Calculated properties

With HSE06 on r2SCAN geometries, we obtain for an In atom (bonded to 6 O; to 5 O without the defect; 1.97 Å from the defect) at an O vacancy (charge +2; the missing O was bonded to 2 In and 2 Zn; nearest metals In at 2.0 Å, In at 2.2 Å, Zn at 2.6 Å, Zn at 2.9 Å and Zn at 3.1 Å) in non-crystalline In–Ga–Zn oxide with [In]:[Ga]:[Zn] = 3:1:1 (remark: such values missed their lab check, which had only other elements; a learned potential made the glass; includes a lasting rearrangement of the glass) a ¹¹⁵In quadrupolar coupling constant C_Q of 189 MHz. With ωB97M(2) with measured sublimation enthalpies and rev-vdW-DF2's formation energy of the solid, we obtain for the heterogeneous reaction TiF4(gas) + 3 Si2H6(gas) → TiSi2(solid) + SiF4(gas) + 3 H2(gas) + 3 SiH4(gas) (remark: the same calculation in ωB97M-V missed its lab check) a reaction enthalpy ΔH at T = 298 K of -2.89 eV. With r2SCAN on HSE06 geometries, we obtain for N on O's site next to Zn on Al's site in α-Al2O3 (R-3c) (charge +1, spin 1/2, about C1 symmetry, nucleus: O with 3 Al at 1.83 to 1.94 Å and 1 Zn at 2.01 Å, 2.99 Å from the atom with the most spin) (remark: this charge is never the stable one) a ¹⁷O CQ of 1.86 MHz and a local spin population from Voronoi analysis of 0.029 electrons. With r2SCAN+rVV10, we obtain for Ca+Hf co-substituted rocksalt Al0.75Sc0.25N (cation-site fractions: 4.17% Ca, 4.17% Hf) (fully relaxed, single Al32Sc12Hf2Ca2N48 SQS) a volume/cation of 18.96 Å³. With DFT (r2SCAN), we obtain for a vacancy–nitrogen defect pair (Vac_Li–N_i) in LiAl3 (Pm-3m, no. 221) a defect relaxation volume (216-site supercell) of -2.7 Å³, a d_min(defect–Al) of 1.94 Å, a N defect to vacant-site-center distance of 2.06 Å and a Bader net charge of the nitrogen atom forming the defect of -2.71 e. Calculations on the reaction Si-O + H2 → Si-H + H-O of one molecule with one Si-O bond in amorphous SiO2 of low density (at one 1.61 Å bond picked as typical, with the attacked Si bonded to 4 O, and the leaving O to 2 Si at an angle of 146° to the bond) with r2SCAN on r2SCAN+rVV10 geometries (remark: barely checked against measurements; the glass is a bond-switching model; probably about 0.2 eV too low, to judge by coupled cluster on molecules; the attacked bond doesn't fully break) yield a TS energy (relative to the isolated molecule and bare glass) of 2.63 eV and a barrier height from the molecule's lowest-energy configuration adjacent to the bond of 2.63 eV. With hybrid DFT (HSE06), we obtain for V_O with added H near the a-HfO2/a-Al2O3 interface (in the amorphous Al2O3, 5.0 Å away from interface 1) (remark: one site in one model) a net spin magnetic moment in charge state +1 of 0.00 Bohr magnetons, a minimum bond length at the H atom (H–Al bond), charge state +1 of 1.729 Å and an intrinsic atomic orbital (IAO) partial charge of H in charge state +1 of -0.26 e. With LAK on r2SCAN geometries, we obtain for an H atom (neighbours In at 1.81 Å (which has 4 O), Zn at 1.90 Å (4 O); nearest O at 2.53 and 2.61 Å) at interstitial H (charge -1; as H on metal; nearest metals In at 1.8 Å, Zn at 1.9 Å, Ga at 2.7 Å, Zn at 2.8 Å and In at 3.6 Å) in non-crystalline In–Ga–Zn oxide with [In]:[Ga]:[Zn] = 2:1:2 (remark: such values missed their lab check, which had only other elements; a learned potential made the glass; usually not the lowest form at this charge; includes a lasting rearrangement of the glass) a ²H quadrupolar coupling constant (C_Q) of 0.051 MHz and an EFG tensor asymmetry of 0.29. With PBEsol ΔSCF on r2SCAN geometries, we obtain for a nitrogen–carbon defect pair (N_B–C_B) in hexagonal BN (at the measured lattice, charge -1, atom: N with 1 C at 1.28 Å and 1 B at 1.44 Å, 1.3 Å from the defect) (remark: such values missed their lab check) a N 1s BE shift vs. pristine crystal of -2.20 eV. With ωB97M-V/SMD//B3LYP-D4, we obtain for the Si-O bond-breaking step in wet etching of Al silicate by aqueous H3PO4 (cluster model SiF3-OAl(OH)2(H2O)) (plus 3 explicit H2O, etchant conc. 1 M, proceeding associatively) (remark: this method missed its lab check; includes the metal's uptake of water; the metal may hold too few waters; forms with a further bridge, which can be much lower, were left out) a free energy of the pre-reaction complex with respect to the isolated reactants at 25 °C of -25.6 kJ/mol, a Gibbs free energy of the first transition state (Si-O bond formation and H transfer) relative to the separated reactants at 25 °C of -2.5 kJ/mol, a Gibbs free energy of the first intermediate (adduct) relative to the separated reactants at 25 °C of -33.6 kJ/mol, a Gibbs free energy change from the isolated reactants to the second transition state (involving 2 H transfers) at 25 °C of 6.4 kJ/mol, a ΔG(IM2) relative to isolated reactants (adduct, T = 25 °C) of -11.0 kJ/mol and a Gibbs energy of the third activated complex (Si-O bond forming) minus the summed Gibbs energies of the individual reactants at 25 °C of -6.5 kJ/mol. Calculations on one impact of a neutral 25 eV Ar atom on initially bare TiN(100), after adding 8.4 O per nm² (incident along the normal, aimed at a point 0.1 Å from the highest Ti atom, on a line that passes 0.10 Å from Ti at the top and 1.90 Å from O 0.2 Å above the top, slab at 0 K, depths below the host's highest atom, negative above it) with r2SCAN molecular dynamics (remark: one trajectory, not a mean) yield a potential energy gained by the system at time 1.2 fs of -0.02 eV, a potential energy gained by the system at time 7.1 fs of -0.04 eV, a potential energy gained by the system at time 13 fs of -0.06 eV, a potential energy gained by the system at time 18.9 fs of 0.55 eV, a potential energy gained by the system at time 24.9 fs of 7.34 eV and a potential energy gained by the system at time 28.7 fs of 15.39 eV. Calculations on a Si dangling bond (backed by three O) with added SH near the interface of SiO2 on Si0.75Ge0.25(110) strained to Si (in the amorphous SiO2, 4.3 Å away from interface 2) with hybrid DFT (HSE06) (remark: one site in one model; shallow levels aren't counted; a lower structure may be missing) yield a lowest-energy charge state over the entire Si0.75Ge0.25 bandgap of 0.00 e. With ωB97M-V/SMD//B3LYP-D4 with 12 explicit outer waters and a learned potential's vibrations, we obtain for the aqueous conversion of [Sn(C2H3N3)2(H2O)3]²⁺ (square pyramidal, singlet, ligand bound by 2 ring N, protonated at ring N ×2) to [Sn(C2H3N3)2(H2O)2]²⁺ (seesaw, singlet, ligand bound by 2 ring N, protonated at ring N ×2) (balanced by liquid water; ligand, in any protonation state: 1,2,4-triazole) (remark: not checked against measurements; unsure by about 10 kJ/mol) a standard Gibbs free energy change at 25 °C of 18.0 kJ/mol. Calculations on interstitial H (charge 0; as H on metal; nearest metals Zn at 1.8 Å, Zn at 2.0 Å, In at 2.4 Å, Zn at 2.6 Å and In at 3.0 Å) in non-crystalline In–Ga–Zn oxide with [In]:[Ga]:[Zn] = 1:1:4 with hybrid DFT (HSE06) (remark: not checked against measurements; a learned potential made the glass; the structure isn't a minimum in HSE06) yield an energy relative to the average of the two neighboring charge states, positive if this configuration is never stable, with only the hydride counted at -1 of 2.25 eV. With PW6B95-D3(BJ)//ωB97X-D3(BJ), we obtain for the gas-phase oxidative addition Ru(dmbd)(CO)2 + H2S → RuH(dmbd)(SH)(CO)2 (dmbd: 2,3-dimethylbutadiene) (remark: the same calculation in ωB97M-V missed its lab check on activation energies) an activation enthalpy at 298 K relative to the separated reactants on the singlet surface of -29.3 kJ/mol. Calculations on a C atom (in C5HF6O2; bonded to 3 F and C; C-F 1.33 to 1.34 Å, C-C 1.54 Å) of reacted hexafluoroacetylacetone (enol) (split into C5HF6O2 (on Hf) and H (on O)) on fluorinated m-HfO2(001) with 7.6 bridging F/nm² (θ = 0.95 nm⁻²) with r2SCAN ΔSCF on r2SCAN+rVV10 geometries (remark: not checked against measurements; one of several forms of this termination; the surface is metastable, as it has a lower form; other products may be lower) yield a ΔEB(C 1s) relative to the free Hhfac molecule's C bonded to 3 F and C (non-H neighbours at 1.32, 1.34, 1.35 and 1.54 Å) of -0.73 eV, an initial-state part of the C 1s shift (relative to C bonded to 3 F and C in gaseous Hhfac, 1.32, 1.34, 1.35 and 1.54 Å from its heavy neighbours) of 0.26 eV and a final-state (screening) part of the C 1s shift (relative to C bonded to 3 F and C in gaseous Hhfac, 1.32, 1.34, 1.35 and 1.54 Å from its heavy neighbours) of -0.99 eV. With DFT (r2SCAN), we obtain for an O atom (bonded to 4 Zn; 3.14 Å from the defect) at interstitial H (charge +1; as a hydroxyl; nearest metals Zn at 2.3 Å, Zn at 2.4 Å, Zn at 2.6 Å, Zn at 2.7 Å and Zn at 2.8 Å) in amorphous oxide of In and Zn in the atomic ratio 1:5 (remark: not checked against measurements; a learned potential made the glass; includes a lasting rearrangement of the glass; without the cell's charged background, about 0.2 eV higher per unit of positive charge; with the core hole its sign may differ) an O 1s XPS binding energy shift (initial-state approximation) referenced to the mean of all O sites in the defect-free film of -0.19 eV and an initial-state oxygen 1s core-electron binding energy minus that of the same atom without the defect of -0.20 eV. With optB86b-vdW, we obtain for SnSSe(S-Sn-Se)/SnS2 in AbC CbA stacking, SnSSe on top and its atoms listed from the bottom (stacking written from the bottom layer up, anion sites capitalized, lattice mismatch fully accommodated by strain) (remark: not checked against measurements; sensitive to the choice of valence shells) a stacking energy with respect to AbC AcB of 86.05 meV per unit cell and a spacing of the atomic planes bounding the van der Waals gap of 3.696 Å. With PBEsol ΔSCF on r2SCAN geometries, we obtain for a sulfur–nitrogen defect pair (S_P–N_P) in zinc-blende GaP (charge +1, atom: S with 4 Ga at 2.43 to 2.52 Å, part of the defect) (remark: such values missed their lab check, which had only other elements; one k-point can split like atoms by about 0.3 eV) a S 2p BE shift referenced to the sulfur-on-phosphorus defect with charge +1 of -0.08 eV. Calculations on a C atom (bonded to N and 5 Ta of the surface) of reacted CF2 (split into C (on N and Ta) and 2 × F (on Ta)) on bare cubic TaN(100), distorted (coverage 0.65 per nm²) with PBEsol ΔSCF on r2SCAN+rVV10 geometries (remark: not checked against measurements; the thin slab distorts; the surface is metastable, as it has a lower form; the slab is probably too thin, so it may be 0.4 eV off; other products may be lower) yield a C 1s BE shift from C with 2 bonded F neighbors in CF2 vapor (WF of the adsorbate-free surface added) of -10.27 eV. With r2SCAN with semicore states, we obtain for a Ga atom (bonded to 5 O at 1.83 to 2.05 Å) (the higher in coupling of 2 such) in amorphous oxide of Ga and Zn in the atomic ratio 5:1 (sample 8, generated by quenching, no defect introduced) (remark: such values missed their lab check; a learned potential made the glass) a quadrupole interaction constant C_Q of the ⁷¹Ga nucleus of -16.5 MHz. Calculations on an ordered alloy with Ga on 1 of 16 Ge sites in Ge (Fd-3m) (neutral Ge15Ga cell of symmetry R3m, in tension along [111], other stresses relaxed) with RPBE yield a true stress at 1% elongation of 0.82 GPa, a true stress at 2.5% elongation of 2.48 GPa, a true stress at 5% elongation of 4.71 GPa, a true stress at 7.5% elongation of 6.76 GPa, a true stress at 10% elongation of 8.48 GPa and a true stress at 12.5% elongation of 9.74 GPa. Calculations on Cr on Y's site in YAG (Y3Al5O12) (Ia-3d) with DD-RSH-CAM (remark: less sure for a partly filled d or f shell; the host's gap may be too wide; this method missed its lab check) yield a (2+/0) charge transition level above the VBM of 1.65 eV, a (2+/0) charge transition level below the CBM of 6.43 eV, a (0/-) charge transition level above the VBM of 4.73 eV and a (0/-) charge transition level below the CBM of 3.35 eV. Calculations on an O atom (bonded to 1 Ga and 3 Zn; 2.69 Å from the defect) at interstitial H (charge +1; as a hydroxyl; nearest metals Ga at 2.4 Å, Ga at 2.4 Å, Zn at 2.5 Å, Zn at 2.6 Å and Zn at 2.9 Å) in amorphous oxide of Ga and Zn in the atomic ratio 1:1 with HSE06 on r2SCAN geometries (remark: such values missed their lab check; a learned potential made the glass) yield a nuclear quadrupole coupling constant C_Q of ¹⁷O of 3.57 MHz. With ωB97M-V/SMD//B3LYP-D4, we obtain for TS3 of aqueous Si-Ge bond cleavage in SiH2(GeH3)-GeH3 (a SiGe cluster model) by HF with H3O⁺ (3 further explicit waters, etchant at 1 mol/L, its parts already together, associative path; at this point: 2 H transfers) a Si-Ge WBO (bond to leaving group) of 0.04, an intrinsic atomic orbital partial charge on the central silicon atom of 0.92 e and an IAO charge q(Ge) of the leaving atom of -0.22 e. With r2SCAN+rVV10, we obtain for Ag(111)-supported Nb5 cluster (non-reacted adsorption configuration) (remark: this method missed its lab check) a heaped or upright minus flat-lying energy difference of -0.07 eV. Calculations on gaseous Rh(NMe2)2 (name: bis(dimethylamido)rhodium) with binary-encounter-Bethe (BEB) theory on Hartree-Fock orbitals with an ωB97M-V threshold (remark: not checked against measurements; its ionization threshold is unsure) yield a Maxwellian EII rate coefficient at kT_e = 2 eV of 9.5e-16 m³/s. Calculations on the etch step (*O)2(*SiF)SiF + F(g) → (*O)2SiF2 + *SiF• (F• breaking the Si-Si dimer bond; O inserted in two of its back bonds) on Si(100)-(2×1):F with one F on each dimer atom (1.18 nm² surface cell) with RPBE//r2SCAN+rVV10 (remark: not checked against measurements) yield a product energy with respect to the separated reactants of -3.96 eV. Calculations on substitutional gold on the cadmium site (Au_Cd) in cubic CdTe (net spin moment: 1 μB for charge 0, 0 μB for charge -1) with DD-r2SCAN (remark: such barriers missed their lab check, and real ones can be far lower) yield a height of the crossing point above the initial-state minimum in the configuration coordinate diagram, electron capture at q = 0 of 1.78 eV, a Marcus-theory energy barrier to electron capture, initial charge 0 of 2.45 eV and a hole capture barrier from Marcus theory (initial charge state -1) of 0.19 eV. Calculations on polar orthorhombic (Pca21) Hf0.5Zr0.5O2 with Sc on 6.25% of the cation sites and H on 3.12% of the anion sites (stress-free, one quasi-random Hf15Zr15Sc2O62H2 cell, single domain, axis 1 the long one and 3 along the polarization as counted from fluorite) with DFT (PBEsol) (remark: not checked against measurements) yield a piezoelectric constant e33 of -1.29 C/m2, a piezoelectric constant e31 of -1.41 C/m2, a piezoelectric constant e32 of -1.50 C/m2, a piezoelectric constant e15 of -0.23 C/m2 and a piezoelectric constant e24 of 0.64 C/m2. With DFT (r2SCAN), we obtain for Si on As's site next to a vacancy of As in zinc-blende GaAs (F-43m) (net spin 1 μB at charge +1 and 0 μB at charge 0) (remark: one charge is never the lowest (negative U); one vibration describes it poorly; one charge would lose its carrier to a band; such values missed their lab check) a ħω_eff, charge state q = +1, along the +1/0 configuration coordinate of 9 meV, a Huang–Rhys factor in charge state 0, starting from the geometry of charge state +1 of 53, a ħω_eff, charge state q = 0, along the +1/0 configuration coordinate of 11 meV and a luminescence band width at 0 K for capture of an electron by the defect with charge +1 of 0.13 eV. With RPBE//r2SCAN+rVV10, we obtain for the reaction O-Ti(NMe2)3* + H2O → O-Ti(NMe2)2(OH)* + HNMe2 (co-reactant's ligand exchange; following O-H* + Ti(NMe2)4 → O-Ti(NMe2)3* + HNMe2; the grafted Ti is bonded to one O and one OH of the surface) on hydroxylated hexagonal La2O3(0001) at a coverage of 10.0 OH per nm² (1.20 nm² surface cell) (remark: r2SCAN+rVV10 missed its lab check on barriers; the barrier may be largely the molecule's release from another site) an Ea, largest rise from a local minimum to a saddle point of 0.18 eV, a transition-state energy relative to the separated reactants of 0.05 eV, a back-reaction barrier (largest minimum-to-saddle climb) of 0.09 eV and an overall activation energy, largest rise from any state to a later one, with desorption included of 0.18 eV.